Simulation summary

DFT (PBEsol) predicts that tetragonal (P42/nmc) HfO2 with Si on 3.12% of the cation sites (stress-free, one quasi-random Hf31SiO64 cell) (remark: not checked against measurements) has a shortest edge of the pseudocubic cell of 5.038 Å, a middle edge of the pseudocubic cell of 5.038 Å and a longest edge of the pseudocubic cell of 5.166 Å.